Task: estimate the r2SCAN+rVV10 result for PtP2S6 (space group C2).
Answer: rms displacement along one axis at 0 K (Pt) 0.031 Å, rms displacement along one axis at 0 K (P) 0.045 Å and rms displacement along one axis at 0 K (S) 0.053 Å

Task: estimate the r2SCAN result for LiNbO3-type zinc metagermanate (space group R3c) (remark: signs depend on the cell's orientation).
Answer: Pockels coefficient (r13) -0.20 pm/V

Q: What does r2SCAN+SOC give for CsMnFeCl6 (space group P312)?
A: The orbital moments (spins along c, Mn) is 0.004 μB, the orbital moments (spins along c, Fe) is 0.032 μB, the orbital moments (spins along c, Cl) is 0.002 μB, the orbital moments (spins along [110], Mn) is 0.003 μB, the orbital moments (spins along [110], Fe) is 0.034 μB and the orbital moments (spins along [110], Cl) is 0.002 μB.

Task: estimate the r2SCAN+SOC result for TaCrRh6 (space group P4/mmm).
Answer: magnetic anisotropy constant -0.50 MJ/m³ and magnetic anisotropy energy -0.35 meV per magnetic atom

Task: estimate the r2SCAN result for ErRe2 (space group P63/mmc).
Answer: width of hyperbolic range 0.00 eV

Q: What does HSE06 give for Te vacancy in Bi2TeS2 (space group R3m) (remark: further charges may be stable)?
A: The transition level above valence band (+2/0) is 0.87 eV and the transition level below conduction band (+2/0) is 0.28 eV.

Task: estimate the r2SCAN result for AgAu (space group I41/amd).
Answer: field gradient Vzz (Au) -2.19 ×10²¹ V/m², field gradient's asymmetry (Au) 0.00, quadrupole coupling size (Au) 28.9 MHz and highest NQR line (Au) 14.5 MHz

Task: estimate the r2SCAN+SOC result for VRhAs (space group P-62m).
Answer: orbital moments (spins along a, V) -0.004 μB and orbital moments (spins along [120], V) -0.004 μB